At the r2SCAN level, BaAu6Sn8 [R-3] shows a V_zz(Au) of 13.0 ×10²¹ V/m² and a (V_xx − V_yy)/V_zz at the Au site of 0.29.
According to r2SCAN, LaMgIrIn3 [Pmma] has a V_zz(Ir) of 6.25 ×10²¹ V/m², a (V_xx − V_yy)/V_zz at the Ir site of 0.23, a magnitude of C_Q(Ir) of 123 MHz and a highest NQR transition frequency for Ir of 62.2 MHz.
According to r2SCAN, NbPt2Be [P4/mmm] has a V_zz(Nb) of -1.09 ×10²¹ V/m², a magnitude of C_Q(Nb) of 8.43 MHz, a highest NQR transition frequency for Nb of 1.40 MHz, a V_zz(Pt) of -9.28 ×10²¹ V/m² and a (V_xx − V_yy)/V_zz at the Pt site of 0.00.
At the r2SCAN level, IrTaO4 [I41md] shows a V_zz(Ir) of -21.9 ×10²¹ V/m², a (V_xx − V_yy)/V_zz at the Ir site of 0.41, a magnitude of C_Q(Ir) of 431 MHz, a highest NQR transition frequency for Ir of 222 MHz and a (V_xx − V_yy)/V_zz at the Ta site of 0.87.
At the r2SCAN level, LiSr6Tl [I4/mmm] shows a V_zz(Li) of 0.05 ×10²¹ V/m², a (V_xx − V_yy)/V_zz at the Li site of 0.00, a magnitude of C_Q(Li) of 0.048 MHz and a highest NQR transition frequency for Li of 0.024 MHz.
At the r2SCAN level, Ba2PdIr3O12 [R-3m] shows a V_zz(Ir) of -27.7 ×10²¹ V/m² and a (V_xx − V_yy)/V_zz at the Ir site of 0.61.
According to r2SCAN, LaAuAs [P3m1] has a V_zz(Au) of 5.36 ×10²¹ V/m² and a (V_xx − V_yy)/V_zz at the Au site of 0.00.
According to r2SCAN, Pd6Pt2Al [C2/m] has a V_zz(Pt) of -4.13 ×10²¹ V/m² and a (V_xx − V_yy)/V_zz at the Pt site of 0.26.
According to r2SCAN, Sc3Pt4Si4 [Immm] has a V_zz(Pt) of -15.1 ×10²¹ V/m² and a (V_xx − V_yy)/V_zz at the Pt site of 0.02.
According to r2SCAN, Ba12Ag5In [Immm] has a V_zz(In) of 6.43 ×10²¹ V/m², a (V_xx − V_yy)/V_zz at the In site of 0.34, a magnitude of C_Q(In) of 120 MHz and a highest NQR transition frequency for In of 19.8 MHz.
At the r2SCAN level, Sc3PtAuIn3 [P-6] shows a V_zz(Pt) of 21.0 ×10²¹ V/m² and a (V_xx − V_yy)/V_zz at the Pt site of 0.00.
According to r2SCAN, Sc2AuSe [Cmcm] has a V_zz(Au) of -24.5 ×10²¹ V/m², a (V_xx − V_yy)/V_zz at the Au site of 0.73, a magnitude of C_Q(Au) of 324 MHz and a highest NQR transition frequency for Au of 176 MHz.
At the r2SCAN level, NaPb2OsO6 [P21/c] shows a V_zz(Os) of -4.59 ×10²¹ V/m², a (V_xx − V_yy)/V_zz at the Os site of 0.94, a magnitude of C_Q(Os) of 95.4 MHz and a highest NQR transition frequency for Os of 54.3 MHz.
According to r2SCAN, Sr2ScOsO6 [P21/c] has a V_zz(Os) of 0.81 ×10²¹ V/m², a (V_xx − V_yy)/V_zz at the Os site of 0.46, a magnitude of C_Q(Os) of 16.8 MHz and a highest NQR transition frequency for Os of 8.70 MHz.
According to r2SCAN, Y3Au2Zn2Si4 [Immm] has a V_zz(Au) of -9.71 ×10²¹ V/m², a (V_xx − V_yy)/V_zz at the Au site of 0.37, a magnitude of C_Q(Au) of 128 MHz and a highest NQR transition frequency for Au of 65.7 MHz.
At the r2SCAN level, BaPtAu11 [C2/m] shows a V_zz(Pt) of 13.4 ×10²¹ V/m² and a (V_xx − V_yy)/V_zz at the Pt site of 0.69.
At the r2SCAN level, PtCu5Ga2 [Pbam] shows a V_zz(Pt) of -11.5 ×10²¹ V/m² and a (V_xx − V_yy)/V_zz at the Pt site of 0.60.
According to r2SCAN, Mg11Pt4In9 [Cmmm] has a V_zz(Pt) of 8.02 ×10²¹ V/m² and a (V_xx − V_yy)/V_zz at the Pt site of 0.54.
At the r2SCAN level, SrMg9Ir2 [I41/amd] shows a V_zz(Ir) of -6.57 ×10²¹ V/m² and a (V_xx − V_yy)/V_zz at the Ir site of 0.72.
According to r2SCAN, CaAuIn3 [I4mm] has a V_zz(Au) of -15.4 ×10²¹ V/m² and a (V_xx − V_yy)/V_zz at the Au site of 0.00.
According to r2SCAN, Mn3Pt4Al [I4/mmm] has a V_zz(Pt) of 12.6 ×10²¹ V/m² and a (V_xx − V_yy)/V_zz at the Pt site of 0.75.
At the r2SCAN level, NiRh3Pt4 [I4/mmm] shows a V_zz(Pt) of -1.60 ×10²¹ V/m² and a (V_xx − V_yy)/V_zz at the Pt site of 0.97.
At the r2SCAN level, SrCa2IrO6 [P21/c] shows a V_zz(Ir) of -6.87 ×10²¹ V/m², a (V_xx − V_yy)/V_zz at the Ir site of 0.56, a magnitude of C_Q(Ir) of 136 MHz and a highest NQR transition frequency for Ir of 71.2 MHz.
At the r2SCAN level, Mo2FePt [P4/mmm] shows a V_zz(Pt) of -5.17 ×10²¹ V/m² and a (V_xx − V_yy)/V_zz at the Pt site of 0.00.